## vacancy-ordered double perovskite cesium tin(IV) bromide(211)
r2SCAN+rVV10 results
surface energy: 0.23 J/m²

## Fe4S3 [P-1]
r2SCAN+rVV10 results
formation energy: -0.35 eV per atom

## Fe2GaGeMn4 [Amm2, #38]
r²SCAN results
net magnetic moment: 2.16 μB per atom

## Ba3In2P4 [C2/c, #15]
HSEsol results
net magnetic moment: 0.00 μB per atom

## NbOF [P21/c], no spin
r²SCAN results
density: 5.45 g/cm³
cohesive energy: 6.00 eV/atom

## Mg12Bi7Sb [R-3]
r²SCAN results
formation energy: -0.31 eV per atom

## Co2KTe2 [Cmcm, #63]
r²SCAN results
largest atomic moment: 2.03 μB
magnetisation: 0.00 T
lead of parallel spins over the best other order: -43 meV per magnetic atom

## Mo3Ni3P2S [P-62m, #189]
r²SCAN results
density: 8.44 g/cm³
cohesive energy: 4.94 eV/atom
states at Fermi level: 0.938 per eV per atom

## Cu5Ir3 [R-3m, #166]
r²SCAN results
volume: 12.8 Å³ per atom

## B3CoFe2Ni3 [Fmmm, #69]
r²SCAN results
density: 7.99 g/cm³
energy above competing phases: 36 meV/atom
cohesive energy: 5.41 eV/atom
states at Fermi level: 0.53 per eV per atom

## BiCo2GaO5 [Pca21]
r2SCAN+U+rVV10 results
largest atomic moment: 2.44 μB
magnetisation: 0.00 T
lead of parallel spins over the best other order: -57 meV per magnetic atom

## Ba2La4Nb2O13 [P-1, #2]
r²SCAN results
density: 6.25 g/cm³
cohesive energy: 6.73 eV/atom